When tetragonal samarium(III) arsenate (space group I4_1/amd) is calculated with r2SCAN (remark: 4f levels left out), the calculated energy band gap is 4.76 eV.

When monoclinic (H3O)AlF4 (space group C2/m) is calculated with HSE06, the calculated energy band gap is 9.50 eV.

We ran HSE06 on LiBePS4 (space group I-4) and found that its calculated energy band gap is 3.81 eV.

We ran HSE06 on tetragonal TlFeO2 (space group I-42d) and found that its calculated energy band gap is 3.23 eV.